DFT results

amorphous In-Ga-Zn-O (In:Ga:Zn = 1:1:4), Zn atom (neighbours O at 1.94, 1.95 and 1.95 Å; nearest metal Zn at 2.74 Å; 2.08 Å from the defect) at an O vacancy (charge +1; the missing O was bonded to 4 Zn; nearest metals Zn at 2.0 Å, Zn at 2.1 Å, Zn at 2.2 Å, Zn at 3.2 Å and Zn at 3.3 Å) by LAK on r²SCAN geometries (remark: not checked against measurements; a learned potential made the glass; the isotropic part lacks core polarization; this form is never the stable one in HSE06) -> ⁶⁷Zn isotropic hyperfine parameter A_iso 162 MHz, smallest-magnitude principal value of the ⁶⁷Zn hyperfine tensor 151 MHz, intermediate-magnitude principal component of the zinc-67 hyperfine interaction 154 MHz, largest-magnitude principal component of the zinc-67 hyperfine interaction 181 MHz